First-principles data

Rh2Pt (Pnma) | r2SCAN+SOC (remark: doubtful: it includes the strain energy of another functional's geometry) | formation energy from the elements: -0.02 eV per atom
Fe4Co3Pd intermetallic (I4/mmm) | HSE06 (remark: doubtful: it includes the strain energy of another functional's geometry) | formation energy from the elements: -0.27 eV per atom
sodium iron fluoride (NaFeF3) (Pnma) | r²SCAN | formation energy from the elements: -2.61 eV per atom
Sc4Ir3 (R-3m) | PBEsol | formation energy from the elements: -0.88 eV per atom